Q: What does DFT-r2SCAN give for cubic ordered Ga0.25Al0.75N [P-43m, No. 215]?
A: The powder d is 1.04 pm/V, the largest d with pump and harmonic polarised alike is 1.42 pm/V and the Miller ratio is 0.023 pm/V.

Q: What does DFT-r2SCAN give for tetragonal HfZrGe2O8 [I-4m2, No. 119]?
A: The powder d is 0.02 pm/V and the largest d with pump and harmonic polarised alike is 0.02 pm/V.

Task: estimate the DFT-r2SCAN result for Ca4Al6O13 [I-43m].
Answer: powder d 0.18 pm/V, largest d with pump and harmonic polarised alike 0.25 pm/V and Miller ratio 0.043 pm/V

Q: What does DFT-r2SCAN give for orthorhombic MgSiN2 [Pna21]?
A: The powder d is 1.00 pm/V, the largest d with pump and harmonic polarised alike is 1.56 pm/V and the Miller ratio is 0.034 pm/V.

Task: estimate the DFT-r2SCAN result for tetragonal AgAlSe2 [P-4m2, No. 115].
Answer: powder d 0.51 pm/V, largest d with pump and harmonic polarised alike 0.70 pm/V and Miller ratio 0.004 pm/V

Task: estimate the DFT-r2SCAN result for tetragonal CuAl3P2Se2 [P-4m2, No. 115].
Answer: powder d 3.36 pm/V, largest d with pump and harmonic polarised alike 4.59 pm/V and Miller ratio 0.014 pm/V

Q: What does DFT-r2SCAN give for hexagonal NaSiBO4 [P6_3, No. 173]?
A: The powder d is 0.07 pm/V, the largest d with pump and harmonic polarised alike is 0.08 pm/V and the Miller ratio is 0.020 pm/V.

Q: What does DFT-r2SCAN give for Mg4Se3S [Pmn21]?
A: The powder d is 1.15 pm/V.